Calculated properties

r2SCAN ΔSCF on r2SCAN+rVV10 geometries gives an F atom (in C2F3O2; bonded to C; one of 3 alike) of the adsorbed product of the step OH* + CF3COOH → O2CCF3* + H2O on amorphous SiO$_2$ bearing 4.1 OH groups per square nanometer (adsorbed at a surface density of 0.69 × 10¹⁴ per cm²) (remark: not checked against measurements; one small patch, and a learned potential made the glass; the surface is metastable, as it has a lower form; the product may have lower forms) a core-level F 1s binding-energy shift (relative to F bonded to C in gaseous CF3COOH) of -0.55 eV, an initial-state part of the F 1s shift (relative to F bonded to C in gaseous CF3COOH) of 0.07 eV and a final-state (screening) part of the F 1s shift (relative to F bonded to C in gaseous CF3COOH) of -0.62 eV.
HSE06 ΔSCF on r2SCAN+rVV10 geometries gives an F atom (bonded to Cl, and to Al of the surface) of intact adsorbed ClF3 on bare alpha-Al$_2$O$_3$ (0001) (adsorbed at a surface density of 0.73 × 10¹⁴ per cm²) (remark: not checked against measurements; at best metastable, as a reacted form is lower; less sure, as electrons probably drifted into a level that the hole pulls down) a core-level F 1s binding-energy shift (relative to F bonded to Cl in gaseous ClF3, 1.71 Å from its heavy neighbour) of -0.78 eV.